1. TiRh4Zn2Al (space group P4/mmm): DFT (r2SCAN) computed band gap 0.00 eV
2. rhombohedral La1 Ni1 Si2 (space group R-3m): DFT (r2SCAN) (remark: without LO-TO splitting) highest zone-center phonon 329 cm-1
3. Sn2SSeTe2 (space group R3m): rVV10 computed band gap 0.00 eV
4. monoclinic Co4 Fe6 Ni1 Pt1 (space group C2/m): DFT (PBEsol) (remark: without LO-TO splitting) highest zone-center phonon 310 cm-1
5. orthorhombic Sb2 Sc3 Se1 (space group Immm), uniaxially strained by -3.6% along [100], zero transverse strain: WC density of states within about 0.2 eV of the Fermi level 0.372 states/eV per atom
6. trigonal Cd1 Pb1 S3 Sn1 (space group P3m1), (0001)-plane biaxial strain: +1.5%: HISS computed smallest direct gap 1.101 eV, energy relative to the unstrained cell 3.402 meV/atom, mean in-plane stress, positive in tension 1.523 GPa
7. tetragonal Be1 Hg1 S4 Zn2 (space group I-42m): B3LYP+SOC (remark: without LO-TO splitting) highest zone-center phonon 495 cm-1
8. trigonal C1 Ta1 Zr1 (space group P31m): DFT (PBEsol) elastic constant C33 345.6 GPa, elastic constant C44 94.24 GPa, Poisson's ratio (Hill average) 0.301, longitudinal speed of sound in a polycrystal 5.729 km/s, transverse speed of sound in a polycrystal 3.058 km/s, elastic Debye temperature 413.1 K
9. TlGa3O4Cl4 (space group Fmm2): HSE06+D3(BJ) (remark: doubtful: the cell and its end members may not have kept one structure) energy of mixing from TlOCl and GaOCl in the Pmmn structure 29.95 meV/atom
10. cubic Ge1 Pt1 Zr1 (space group F-43m), pressurized to 4.5 GPa: PBEsol+SOC computed smallest direct gap 1.719 eV
11. tetragonal Ir1 Pd3 Zn4 (space group P4/mmm): DFT (r2SCAN) lattice constant a 3.045 Å, lattice constant c 11.90 Å, density 11.63 g/cm³, mean distance to the nearest neighbour 2.602 Å
12. orthorhombic La1 Sc3 (space group Cmmm): DFT (PBEsol) lowest optical phonon at the zone centre (negative if imaginary) 74.62 cm⁻¹, electron-phonon coupling constant λ 0.655, electrons' mean free path at 300 K 2.122 nm
13. trigonal Cd5 Se5 Sn1 Te1 (space group P3m1), constrained to the SnGe5Se5Te lattice: HISS computed band gap 0.00 eV
14. cubic lead metasilicate (space group Pm-3m): DFT (PBEsol) (remark: without LO-TO splitting) highest zone-center phonon 552 cm-1
15. InGa3As4 (space group Pmm2), +1% biaxial strain in the (010) plane, other dimensions held: HISS (remark: without LO-TO splitting) highest zone-center phonon 271 cm-1
16. tetragonal Rh1 Si2 Y2 (space group P4/mbm): AM05 volume 18.5 Å³/atom